Computed values

orthorhombic B₄Co₃Fe (space group Cmc2₁, No. 36)
functional: PET-OMat-S (machine-learned potential)
bulk elastic modulus: 295 GPa

Nb3PdS6 (space group R-3), (11-20) surface, 8.7 Å film
functional: r²SCAN
vacuum work function: 5.35 eV

cubic FeTa (space group Pm3̄m, No. 221), neutral tantalum vacancy defect (v_{Ta}), calculated in a cell of 32 atoms
functional: PBEsol
density of states within about 0.4 eV of the Fermi energy: 0.815 states/eV per atom
spin polarisation in the vicinity of the Fermi level: 49.59 %
total spin magnetic moment of the cell: 10.56 Bohr magnetons
maximum local spin moment: 1.034 Bohr magnetons

monoclinic S₃Sb₂Se (space group Cm, No. 8)
functional: rVV10
electron effective mass: 0.31 mₑ

rhombohedral O₃TiV (space group R3c, No. 161), neutral titanium vacancy defect (Va_{Ti}), calculated in a cell of 40 atoms
functional: GAM
total spin magnetic moment of the cell: 1.995 Bohr magnetons
maximum local spin moment: 2.110 Bohr magnetons

NiIn3 (space group P42/mnm), (100) surface, 6.8 Å film
functional: PBEsol
surface energy per unit area: 0.90 J/m2

Sc2ZnO4 (space group R3m), N substituting for O (site 2 of 4), 1 in 16
functional: r²SCAN
cell parameter a: 6.232 angstrom
unit-cell parameter c: 14.88 angstrom
average distance from the dopant site to its 4 nearest neighbors: 2.114 angstrom
ΔV_atom/V_atom: 0.589 %

trigonal Be₂MgN₂ (space group P3̄m1, No. 164), (101̄1) facet, d_slab = 11.4 Å
functional: TASK
IP: 3.74 eV

monoclinic AsGa₃InSb₃ (space group Cm, No. 8), (010) facet, d_slab = 13.8 Å
functional: BEEF-vdW
remark: doubtful: it includes the strain energy of another functional's geometry
surface energy per unit area: 0.33 J/m2

tetragonal SbTi₃ (space group I4/mcm, No. 140), (101) facet, d_slab = 7.0 Å
functional: r²SCAN
density of states within about 0.2 eV of the Fermi energy: 1.076 states/eV per atom

A15 Nb3Pt (space group Pm-3n), Y substituting for Pt, 1 in 8
functional: r²SCAN
substitution energy E_sub: 3.82 eV

tetragonal FePd₄Pt₄ (space group I4/mmm, No. 139), neutral palladium vacancy defect (v_{Pd}), calculated in a cell of 27 atoms
functional: PBEsol+DMFT
maximum long-time d-shell magnetic moment in the paramagnetic phase: 2.953 Bohr magnetons
largest unscreened (instantaneous) d-shell local moment: 3.087 Bohr magnetons

CuNb₂, (001)-cut slab, approximately 9 Å thick, with V on the outermost Nb sites
functional: HISS
net magnetization: 0.76 μB per atom

La3GeS2 (space group P-3m1), Si substituting for Ge, 1 in 4
functional: optPBE-vdW
density of states within about 0.4 eV of the Fermi energy: 0.548 states/eV per atom

orthorhombic C₂Ge₃ (space group Imm2, No. 44), (110) facet, d_slab = 11.4 Å
functional: PBEsol
IP: 4.56 eV

CsCl-type CuPd
functional: r2SCAN+SOC
density of states within about 0.4 eV of the Fermi energy: 0.968 states/eV per atom